the gas-phase dissociative ionization e⁻ + WO2(OMe) → WO2⁺ + OCH3 + 2 e⁻ was studied in CCSD(T)//ωB97X-D3(BJ) (remark: not checked against measurements), where its 0 K thermochemical limit for the reaction equals 13.53 eV.